DFT results

crystal, symmetry, method, result
hexagonal BaLaPd4In2, No. 187, r2SCAN, real part of the dielectric function at 633 nm -1.6; Im(ε) at 633 nm 7.7
monoclinic Zr5Cr, No. 12, r2SCAN, magnetic moment per atom 0.00 μB per atom
Cs2ZnF4, I4/mmm, r2SCAN with spin–orbit coupling, r2SCAN band gap with spin-orbit coupling 5.41 eV
cubic TiTcPtAl, No. 216, r2SCAN, formation energy relative to the convex hull 0.0 meV atom⁻¹; E_coh 6.00 eV/atom; mass per unit volume 10.61 g cm⁻³; ΔHf (incl. SOC) -0.939 eV/atom
monoclinic CaPdSn4, No. 11, r2SCAN, nearest-neighbour bond length d(Pd–Sn) 2.69 Å; minimum Sn–Sn interatomic distance 3.10 Å; nearest-neighbour bond length d(Ca–Sn) 3.28 Å
VFeRu3, P-1, r2SCAN, plasma frequency 2.72 eV; root-mean-square Fermi velocity 2.12 ×10⁵ m/s; bulk resistivity × electron mean free path 15.7 ×10⁻¹⁶ Ω m²; minimum plasma frequency 2.25 eV; largest principal value of ωp 3.09 eV; resistivity × MFP along the best axis 12.3 ×10⁻¹⁶ Ω m²
rhombohedral FeTi3S6, No. 148, r2SCAN, logarithmic derivative of the magnetic moment with respect to volume 1.40; hydrostatic bulk modulus 66.9 GPa
monoclinic Na2Mn3PuS6, No. 12, HSE06, calculated band gap Eg 1.12 eV
FeNi2ZnC, P4/mmm, r2SCAN, "colour parameter L* 74; CIELAB a* (+ red, − green) 6; yellowness (b*) 5; metric chroma C*ab 7"
Li7Sr2CuN4, Imm2, r2SCAN shifted to the HSE06 gap, index of refraction for a-polarized light (589 nm) 2.63; refractive index along the b axis at 589 nm 2.48; RI at 589 nm (along c) 2.61
Fe2Al9Si4O24, C2/m, r2SCAN+U, conduction-band density-of-states effective mass 20 mₑ; conduction-band effective DOS at room temperature 2.3e+21 cm^-3; energy difference from the first conduction band to the next with the same spin 1.60 eV; mdh* 20 mₑ; effective DOS Nv (T = 300 K) 2.2e+21 cm^-3; ΔE to next VB (same spin) 2.03 eV
FeScF5, P21/c, r2SCAN+U, formation energy relative to the convex hull 54 meV atom⁻¹; mass per unit volume 3.23 g cm⁻³
rhombohedral CsGdTe2, No. 166, r2SCAN+rVV10, maximum spin moment within an atomic sphere 7.03 Bohr magnetons
monoclinic LiScGeS3, No. 11, r2SCAN+rVV10, enthalpy of formation -1.42 eV/atom
Sr2ZnNpO6, C2/m, r2SCAN, conduction-band effective mass at 5° from [10−1] 14 mₑ; electron effective mass at 25° from the normal to the ab plane 23 mₑ; electron effective mass along b 27 mₑ
orthorhombic AgBiPtS3, No. 19, r2SCAN, Pugh's ductility index (B/G) 2.63; longitudinal speed of sound 2.92 km s⁻¹; transverse sound velocity 1.46 km s⁻¹; Debye sound velocity vD 1.64 km s⁻¹; θD 175 K; minimum lattice thermal conductivity 0.42 W/mK
orthorhombic Sr2GeO4, No. 33, r2SCAN, "bandgap (r2SCAN, SOC not included) 4.45 eV"
Ti2MoS4, C2/m, r2SCAN, unsigned quadrupole coupling constant (QCC) of Mo 3.92 MHz; highest Mo NQR frequency 1.10 MHz
Pt2CuAu, C2/m, r2SCAN, "colour parameter L* 84; CIELAB a* (+ red, − green) 0.00; yellowness (b*) 5; metric chroma C*ab 5"
Ir2InB2, Fddd, r2SCAN, Ir-5d N(EF) per eV per Ir atom 0.18; In-5s N(EF) per eV per In atom 0.059; In-5p N(EF) per eV per In atom 0.20; B-2p N(EF) per eV per B atom 0.084
monoclinic C3H5N7O7, No. 7, r2SCAN+rVV10, calculated lowest direct bandgap 2.68 eV
Ca2InBi3, C2/c, r2SCAN+rVV10, plasma frequency 3.57 eV; root-mean-square Fermi velocity 5.80 ×10⁵ m/s; bulk resistivity × electron mean free path 25.4 ×10⁻¹⁶ Ω m²; minimum plasma frequency 2.41 eV; largest principal value of ωp 4.43 eV; resistivity × MFP along the best axis 19.1 ×10⁻¹⁶ Ω m²
hexagonal Ti3Nb3Ge2Si, No. 189, r2SCAN, mean atomic volume 16.2 Å³ per atom
monoclinic Sc4Hf2Sn3C3, No. 15, r2SCAN, nearest-neighbour bond length d(Hf–C) 2.23 Å; nearest-neighbour bond length d(Sc–C) 2.31 Å; nearest-neighbour bond length d(Sc–Sn) 3.11 Å